According to r2SCAN, TiRu3O8(011) (space group Immm) (terminated by O over O and 2 Ru and, on the other side, terminated by 2 O over TiRu) has a γ_avg of 1.50 J m-2 and an azimuthally averaged mean surface stress (tensile > 0) of -0.1 N/m.
At the r2SCAN level, Ag3Ga2AlSe6 (space group I-4) shows an energy above the hull (EAH) of 0.0 meV per atom, a cohesion energy of 3.36 eV atom⁻¹ and a calculated density of 5.38 g/cm^3.
According to r2SCAN, a chemically disordered alloy of AlxTi1−xB2 (x = 0.25) (space group P6/mmm) has a ΔE_f of -0.82 eV atom⁻¹.
At the r2SCAN with HSE06 band edges level, interstitial Ta in ScTaO4 (space group Pnc2) (in the growth that favours it most) shows an E_form at the VBM (q = -1) of 8.95 eV.
According to r2SCAN+U, InCrO4(112) (space group Cmcm) (terminated by O over O, O, O and Cr) has a height of occupied surface states above the valence-band maximum (VBM) of 0.11 eV and a direction-averaged surface stress (tensile positive) of 1.4 N/m.
According to r2SCAN with HSE06 band edges, a lithium substitutional on magnesium (LiMg) in MgGeTeO6 (space group P-31c) (remark: further charges may be stable) has an acceptor ionization energy (0/-1) of 1.25 eV and a (0/-1) charge transition level below the CBM of 3.48 eV.
At the r2SCAN with HSE06 band edges level, a zirconium substitutional on praseodymium (ZrPr) in praseodymium oxytelluride (Pr2O2Te) (space group I4/mmm) (defect formation energy minimized over growth conditions) (remark: further charges may be stable) shows an E_form at the VBM (q = +1) of -1.05 eV and an E_form at the VBM (q = 0) of 0.56 eV.
At the HSE06 level, the aluminum–indium complex (AlHf–InHf) in monoclinic hafnium dioxide (space group P2_1/c) (remark: the host may rearrange around Al_Hf–In_Hf(+1); a lower state of Al_Hf–In_Hf(+1) may be missing; the host may rearrange around Al_Hf(+1)) shows an association energy (> 0 is attractive) for Al_Hf^{+1} + In_Hf^{0} ⇌ (Al_Hf–In_Hf)^{+1} of 1.65 eV.